Calculated properties

Formula; Case; Method; Remark; Result
the aqueous equilibrium [Y(H2O)8]³⁺ + C6H5O7³⁻ ⇌ [Y(C6H5O7)(H2O)5] + 3 H2O; ligand, in any protonation state: citrate; ωB97M-V/SMD//B3LYP-D4 with 12 explicit outer waters; "this method missed its lab check; the method's mean absolute error on like measurements is 1.8 log units"; "log10 of the binding constant at 25 °C 12.5; standard Gibbs energy of reaction at 25 °C -71.2 kJ/mol"
stepwise complex formation [FeF4(H2O)2]⁻ + F⁻ ⇌ [FeF5(H2O)]²⁻ + H2O in water; -; r2SCAN-D4/SMD//B3LYP-D4 with 12 explicit outer waters; "the same calculation in ωB97M-V/SMD missed its lab check; the method's mean absolute error on like measurements is 1.9 log units"; log10 of the binding constant at 25 °C -0.9
formation of [Ru(C3H4N2)(H2O)5]²⁺ from [Ru(H2O)6]²⁺ and C3H4N2 in aqueous solution with release of H2O; ligand, in any protonation state: pyrazole; r2SCAN-D4/SMD//B3LYP-D4 with 12 explicit outer waters; "the same calculation in ωB97M-V/SMD missed its lab check; the method's mean absolute error on like measurements is 1.9 log units; a structure keeps a stray imaginary mode"; log10 of the binding constant at 25 °C 11.5
solution-phase equilibrium CH2N5⁻ + [Pd(H2O)4]²⁺ ⇌ [Pd(CH3N5)(OH)(H2O)2]⁺ + H2O (solvent: water); ligand, in any protonation state: 5-aminotetrazolate; ωB97M-V/SMD//B3LYP-D4 with 12 explicit outer waters plus a DLPNO-CCSD(T) correction found without them; "the same calculation in ωB97M-V/SMD missed its lab check; the method's mean absolute error on like measurements is 2.3 log units; a structure keeps a stray imaginary mode"; log10 of the binding constant at 25 °C 9.3
solution-phase equilibrium C2H2N3⁻ + [Zn(H2O)6]²⁺ ⇌ [Zn(C2H2N3)(H2O)5]⁺ + H2O (solvent: water); ligand, in any protonation state: 1,2,3-triazole; ωB97M-V/SMD//B3LYP-D4 with 12 explicit outer waters; "this method missed its lab check; the method's mean absolute error on like measurements is 1.8 log units"; "log10 of the binding constant at 25 °C 5.1; standard Gibbs energy of reaction at 25 °C -29.1 kJ/mol"
formation of [Fe(NH3)2(H2O)4]²⁺ from [Fe(NH3)(H2O)5]²⁺ and NH3 in aqueous solution with release of H2O; -; ωB97M-V/SMD//B3LYP-D4 with no outer waters; "this method missed its lab check; the method's mean absolute error on like measurements is 8.1 log units"; "log10 of the binding constant at 25 °C 3.3; standard Gibbs energy of reaction at 25 °C -18.7 kJ/mol"
[Au(H2O)4]^3+ + C3H3N2^- <=> [Au(C3H4N2)(OH)(H2O)2]^2+ + H2O (aqueous); ligand, in any protonation state: imidazole; LC-ωPBE-D3(BJ)/SMD//B3LYP-D4 with no outer waters; "the same calculation in ωB97M-V/SMD missed its lab check; the method's mean absolute error on like measurements is 8.8 log units"; log10 of the binding constant at 25 °C 57.1
formation of [Cu(NO3)2(H2O)2]⁻ from [Cu(NO3)(H2O)3] and NO3⁻ in aqueous solution with release of H2O; ligand, in any protonation state: nitrate; LC-ωPBE-D3(BJ)/SMD//B3LYP-D4 with no outer waters; "the same calculation in ωB97M-V/SMD missed its lab check; the method's mean absolute error on like measurements is 8.8 log units"; log10 of the binding constant at 25 °C -0.3